DFT results

RuZn2Si (P63/mmc, #194), (10-10) slab, 3.4 Å slab; DFT (r2SCAN); E_vac − EF: 3.94 eV
YCoSb2 (P4/nmm), (100) surface, 8.5 Å film; hybrid DFT (HSE06) (remark: doubtful); E_vac − EF: 3.84 eV
FePt2Ni (I-4m2, #119), (100) slab, 3.7 Å slab; DFT (LDA); E_vac − EF: 5.43 eV
Rh2ZnSn4 (R-3m, #166), (10-11) slab, 7.4 Å slab; HSE12s; E_vac − EF: 4.45 eV
Pd2In3, (100)-oriented slab, ~11 Å thick, outermost In replaced by Mg; hybrid DFT (HSE06); E_vac − EF: 3.66 eV
Ti3Ru2 (P4/mmm, #123), (110) slab, 8.6 Å slab; HSE12; E_vac − EF: 4.40 eV
Ru2Co3Ni2 (R3m, #160), (11-20) slab, 6.4 Å slab; BEEF-vdW; E_vac − EF: 4.69 eV
V2AlC, (11-20)-oriented slab, thickness t ≈ 7 Å (ordered-cell indices); DFT (LDA); E_vac − EF: 3.95 eV
rutile VO2, (100) slab, 9.1 Å slab; DFT (LDA) (remark: doubtful); E_vac − EF: 6.12 eV [measured: VO2 (P21/c): work function 4.81 eV]
Fe3Pt2Ni (P4/mmm, #123), (110) slab, 3.7 Å slab; HISS; E_vac − EF: 4.69 eV
YZrP2 (R-3m, #166), (10-10) slab, 5.5 Å slab; DFT (r2SCAN); E_vac − EF: 3.82 eV
ZrTi3Te8, neutral Te vacancy (next to 2 Ti and 1 Zr) in a sheet, 36-atom cell; mBEEF; E_vac − EF: 5.02 eV
TaNb2Mo3 (Amm2, #38), (010) slab, 8.0 Å slab; r²SCAN+SOC; E_vac − EF: 3.73 eV
Ta4W3 (Cm), (010) surface, 8.0 Å film; hybrid DFT (HSE06); E_vac − EF: 3.96 eV
CoNi2Ga6 (P-3m1, #164), (10-10) slab, 3.5 Å slab; DFT (r2SCAN); E_vac − EF: 4.21 eV
CuAuO2 (P63/mmc, #194), (10-10) slab, 10.3 Å slab; hybrid DFT (HSE06) (remark: doubtful); E_vac − EF: 6.26 eV
ordered Ta0.5Nb0.5W (Fm-3m, #225), (110) slab, 11.3 Å slab; MS1; E_vac − EF: 4.67 eV
Ta2MoFe (Fm-3m), (110) surface, 6.6 Å film; DFT (LDA) (remark: doubtful); E_vac − EF: 4.87 eV
MoIr3 (P63/mmc), (0001) surface, 4.4 Å film; DFT-PBEsol; E_vac − EF: 5.27 eV
LaRu2Ge2 (I4/mmm, #139), (100) slab, 4.3 Å slab; r²SCAN+SOC; E_vac − EF: 4.17 eV
TiPd2In (P63/mmc, #194), (11-20) slab, 8.7 Å slab; BEEF-vdW; E_vac − EF: 4.31 eV
TiV5 (C2/m, #12), (110) slab, 7.3 Å slab; hybrid DFT (HSE06); E_vac − EF: 3.79 eV
Ti3AuAl2 (Cmmm, #65), (100) slab, 7.8 Å slab; DFT (r2SCAN); E_vac − EF: 4.06 eV
NiCuSn2 (P-3m1, #164), (11-20) slab, 8.0 Å slab; r²SCAN+rVV10; E_vac − EF: 4.68 eV